First-principles data

atomic O adsorbed on Mo(110) precovered with 9.1 O per nm², 1.75 nm² cell by r2SCAN+rVV10//rev-vdW-DF2 (remark: the same calculation in rev-vdW-DF2 missed its lab check on clean surfaces; the clean surface's cell may differ in width) → adsorption energy relative to that on the clean surface (positive = destabilized) 0.48 eV
COOH/Ru(0001) with 1.9 EtCp nm⁻² preadsorbed, slab cell with a surface area of 1.59 nm² by r2SCAN+rVV10//rev-vdW-DF2 (remark: the same calculation in rev-vdW-DF2 missed its lab check on clean surfaces; the clean surface's cell may differ in width) → adsorption energy relative to that on the clean surface (positive = destabilized) -0.01 eV
H2/Rh(111) with 2.5 EtCp nm⁻² preadsorbed, slab cell with a surface area of 1.57 nm² by rev-vdW-DF2 (remark: this method missed its lab check on clean surfaces; an adsorbed state may be short-lived; it may split as it lands; the clean surface's cell may differ in width; it binds differently on the clean surface) → adsorption energy relative to that on the clean surface (positive = destabilized) 0.42 eV
Mo((CH3)3CN)2(N(CH3)2)2 adsorbed on Si-terminated tetragonal MoSi2(112) precovered with 15.7 Si per nm², slab cell with a surface area of 1.65 nm² by optB88-vdW//rev-vdW-DF2 (remark: the same calculation in rev-vdW-DF2 missed its lab check on clean surfaces; the surface itself rearranges; the layer rearranges into a lower form than its reference; the search may have missed a lower arrangement of the layer; the layer is metastable; it binds differently on the clean surface) → adsorption energy relative to that on the clean surface (positive = destabilized) -0.13 eV
CH3CH2I adsorbed on Ir(111) precovered with 1.9 hfac per nm², 1.61 nm² cell, hfac: hexafluoroacetylacetonate by rev-vdW-DF2 (remark: this method missed its lab check on clean surfaces; the clean surface's cell may differ in width) → adsorption energy relative to that on the clean surface (positive = destabilized) -0.07 eV